Compound & Symmetry & Method & Calculated band gap [eV] \\
\hline
MnCuSi₂ & P2₁, #4 & GGA-PBEsol & 0.0 \\